Computed values

r²SCAN run on Fe9Mo2Nb (#166) finished: Nb 4d PDOS at E_F (states/eV/Nb atom) = 1.24, Mo 4d PDOS at E_F (states/eV/Mo atom) = 1.10, Fe 3d PDOS at E_F (states/eV/Fe atom) = 0.58